DFT results

Crystal & Symmetry & System & Theory & Remark & Result \\
\hline
orthorhombic AuRbSe & Cmcm, #63 & Hg$_{\mathrm{Au}}$ center, 1 out of 8 & r²SCAN & - & net spin magnetic moment per cell 1 μ_B; highest spin magnetic moment among all atomic sites 0.215 μ_B \\
orthorhombic Sn$_2$BaF$_5$I & Pmma, #51 & Cl$_{\mathrm{F}}$ center (site 3 of 3), 1 out of 20 & HSE06 & doubtful: it includes the strain energy of another functional's geometry & substitutional energy 2.39 eV \\
hexagonal GaHf$_3$C$_2$ & P6$_3$/mmc, #194 & neutral N$_{\mathrm{i}}$ center, 36-site supercell & HSEsol & - & DOS near E$_F$ (about ±0.4 eV) 0.209 states/eV per atom \\
trigonal Cu$_2$CeLiP$_2$ (11-20) & P-3m1, #164 & 4.0 Å thick layer & PBEsol+SOC & - & magnetic moment 0.16 Bohr magnetons per atom \\